ClI2N3Sr6 (space group P-3m1, no. 164) | r²SCAN+rVV10 | shortest Sr–N bond length: 2.64 angstrom | shortest Sr–Cl bond length: 3.12 angstrom | shortest Sr–I bond length: 3.42 angstrom
C11H14N4O7 (space group P-1, no. 2) | r²SCAN+rVV10 | ΔHf: -0.2 eV atom⁻¹
barium monoferrite (BaFe2O4) (space group P6_322, no. 182) | r²SCAN+U shifted to the HSE06 gap | ordinary refractive index at 589 nm: 1.98 | c-axis refractive index at 589 nm: 2.00
AuBi2La (space group P4/nmm, no. 129) | r²SCAN+rVV10 | Bader partial charge averaged over La sites: 1.50 e | Bader partial charge averaged over Au sites: -0.71 e | Bader partial charge averaged over Bi sites: -0.39 e